Simulation summary

## hexagonal Ba1 Cu1 Pt1 [P-6m2, No. 187], Pt-site Au (AuPt), on 1 of 8 sublattice sites
HSE06 results
substitution energy: 0.06 eV

## hexagonal Ga2 P1 Ti6 [P-62m, No. 189], Ga-site In (InGa), on 1 of 6 sublattice sites
PBEsol results
substitution energy: 1.10 eV

## tetragonal Ag1 Bi1 F4 [I41md, No. 109], Bi-site Sn (SnBi), on 1 of 4 sublattice sites
PBEsol results
remark: doubtful
substitution energy: 0.50 eV

## L12 TiIr3, Ti-site W (WTi), on 1 of 8 sublattice sites
HSE06 results
remark: doubtful: it includes the strain energy of another functional's geometry
substitution energy: 1.06 eV